DFT results

Task: estimate the r2SCAN meta-GGA result for Cu2SnS3 (space group Imm2, orthorhombic).
Answer: g(EF) 0.014 per eV per atom

Q: What does r2SCAN meta-GGA give for RuRh6Pt (space group P4/mmm, tetragonal)?
A: The EFG tensor eigenvalue Vzz for Ru is -0.73 ×10²¹ V/m², the ηQ(Ru) is 0.00, the size of the Ru NMR quadrupolar coupling CQ is 8.07 MHz and the position of the highest-frequency peak in the ruthenium NQR spectrum is 2.42 MHz.

Task: estimate the r2SCAN meta-GGA result for YMgZn2 (space group P63/mmc, hexagonal).
Answer: 400–700 nm absorption cross section per volume of a sphere in water in the small-particle limit 15 μm²/μm³ and 700–1350 nm absorption cross section per volume of a sphere in water in the small-particle limit 4.7 μm²/μm³

Task: estimate the r2SCAN+rVV10 result for Tl3YU2Te6 (space group C2/m, monoclinic).
Answer: formation enthalpy -0.97 eV atom⁻¹

Q: What does r2SCAN+rVV10 give for KInH (space group R-3m, rhombohedral)?
A: The formation enthalpy is -0.27 eV atom⁻¹.

Task: estimate the r2SCAN+rVV10 result for TaOBr2 (space group C2/m, monoclinic).
Answer: hole density-of-states effective mass 12 mₑ, effective density of states in the valence band at room temperature 1.1e+21 cm^-3 and energy separation ΔE to the next valence band 1.39 eV

Task: estimate the r2SCAN meta-GGA result for Gd2Ru2O7 (space group Fd-3m).
Answer: number of electrons in occupied 5d states per Gd atom 1.1, occupied Gd 5d band centre relative to the VBM -4.69 eV, number of electrons in occupied 4f states per Gd atom 7.1, occupied Gd 4f band centre relative to the VBM -4.03 eV, number of electrons in occupied 4d states per Ru atom 5.9 and occupied Ru 4d band centre relative to the VBM -3.57 eV

Q: What does r2SCAN meta-GGA give for Nb4SnC2Sb (space group P-6m2)?
A: The bulk elastic modulus is 172 GPa.

Q: What does r2SCAN meta-GGA give for Rb4AgZn3F12 (space group Im-3m, cubic)?
A: The spontaneous magnetization is 0.040 T and the spin polarisation at the Fermi level is -100 %.

Task: estimate the r2SCAN meta-GGA result for the 193Ir Mössbauer spectrum of Y2IrPtSi4 (space group Amm2, orthorhombic).
Answer: iridium isomer shift referenced to metallic iridium 1.05 mm/s

Task: estimate the r2SCAN+rVV10 result for Rb2ZnSnBr6 (space group R-3, rhombohedral).
Answer: in-plane (ab) electron effective mass 0.30 mₑ and conduction-band effective mass along c 0.33 mₑ

Task: estimate the r2SCAN meta-GGA result for ScMgPdZn (space group F-43m, cubic).
Answer: number of electrons in occupied 3d states per Sc atom 2.1, DOS-weighted average of E − EF over occupied Sc 3d states -1.84 eV, number of electrons in occupied 4d states per Pd atom 9.4, DOS-weighted average of E − EF over occupied Pd 4d states -3.33 eV, number of electrons in occupied 3d states per Zn atom 10 and DOS-weighted average of E − EF over occupied Zn 3d states -7.44 eV

Q: What does r2SCAN meta-GGA give for Nb14PtGa (space group Cmmm)?
A: The minimum Nb–Nb interatomic distance is 2.78 Å, the Nb–Pt nearest-neighbor distance is 2.80 Å and the Nb–Ga nearest-neighbor distance is 2.84 Å.

Task: estimate the r2SCAN meta-GGA result for Sr2Rh3Zn (space group R-3m, rhombohedral).
Answer: mean Bader atomic volume of strontium 16.9 Å3, mean Bader atomic volume of rhodium 21.7 Å3 and mean Bader atomic volume of zinc 15.3 Å3

Q: What does r2SCAN shifted to the HSE06 gap give for AgAsF6 (space group Fm-3m, cubic)?
A: The direct-transition absorption onset at α = 10 × 10⁴ cm⁻¹ is 5.73 eV, the absorption coefficient at 589 nm from direct transitions is 0.00 per μm and the ideal PCE at 0.5 μm absorber thickness (direct transitions only) is 0.0 %.

Q: What does HSE06 hybrid DFT give for C10H10N2O4 (space group P-1, triclinic)?
A: The theoretical Eg (direct) is 4.02 eV and the theoretical band-gap energy (incl. SOC) is 3.94 eV.

Q: What does r2SCAN meta-GGA give for HoPdIn (space group P-62m, hexagonal)?
A: The single-crystal elastic constant C11 is 139 GPa, the single-crystal elastic constant C12 is 84.4 GPa, the single-crystal elastic constant C13 is 83.0 GPa, the single-crystal elastic constant C33 is 112 GPa and the single-crystal elastic constant C44 is 46.0 GPa.

Q: What does r2SCAN meta-GGA give for MgPd2Au2 (space group C2/m)?
A: The unscreened plasma frequency is 5.37 eV, the r.m.s. Fermi speed is 7.62 ×10⁵ m/s, the resistivity–mean free path product (ρλ) is 13.4 ×10⁻¹⁶ Ω m², the ωp,min is 4.64 eV, the Drude plasma energy (maximum over directions) is 6.09 eV and the best-axis ρλ is 10.8 ×10⁻¹⁶ Ω m².

Task: estimate the r2SCAN meta-GGA result for ordered W0.25Mo0.75 (space group Cm, monoclinic).
Answer: single-crystal elastic constant C46 0.0 GPa

Task: estimate the r2SCAN meta-GGA result for ZnSeO3 (space group Pnma).
Answer: mean Bader atomic volume of zinc 9.2 Å3, mean Bader atomic volume of selenium 11.9 Å3 and mean Bader atomic volume of oxygen 12.1 Å3

Task: estimate the r2SCAN meta-GGA result for Mg9AgIn2 (space group P4/mmm, tetragonal).
Answer: reflection dip wavelength λ_dip 510 nm and reflectance R(λ_dip) 81 %

Q: What does r2SCAN meta-GGA give for Zr2CoAu (space group P4/mmm, tetragonal)?
A: The width of the hyperbolic region is 0.00 eV and the mean ε2 over 800–2500 nm (interband only, no Drude term) is 42.

Q: What does r2SCAN meta-GGA give for Zr6ZnN (space group P-1, triclinic)?
A: The 400–700 nm absorption cross section per volume of a sphere in water in the small-particle limit is 14 μm²/μm³ and the 700–1350 nm absorption cross section per volume of a sphere in water in the small-particle limit is 4.7 μm²/μm³.

Q: What does r2SCAN meta-GGA give for Mg2CoIn (space group Cmcm, orthorhombic)?
A: The number of electrons in occupied 3d states per Co atom is 7.9, the DOS-weighted average of E − EF over occupied Co 3d states is -2.15 eV, the number of electrons in occupied 5s states per In atom is 1.5, the DOS-weighted average of E − EF over occupied In 5s states is -5.87 eV, the number of electrons in occupied 5p states per In atom is 3.2 and the DOS-weighted average of E − EF over occupied In 5p states is -2.62 eV.